formula; system; method; remark; result
H interstitial in amorphous In-Hf-O (In:Hf = 5:1); average of all samples; r²SCAN + transition-state theory; "a learned potential made the glass; the activation energy is too high, to judge by measurements on In-Ga-Zn oxides"; "log10 D_eff [cm²/s] (T = 100 °C, E_F = CBM, trapping at q = -1) -17.3; log10 D_eff [cm²/s] (T = 200 °C, E_F = CBM, trapping at q = -1) -14.0; log10 D_eff [cm²/s] (T = 300 °C, E_F = CBM, trapping at q = -1) -11.8; log10 D_eff [cm²/s] (T = 400 °C, E_F = CBM, trapping at q = -1) -10.2"
an O vacancy in amorphous Ga2O3; 180-atom sample no. 4; HSE06 (relaxed in HSE06) + transition-state theory with r²SCAN prefactors; "a learned potential made the glass; not checked against measurements; corrected for the glass's own relaxation; a lower path may be missing"; log10 D_eff [cm²/s] (T = 100 °C, E_F = CBM, trapping at q = 0) -31.0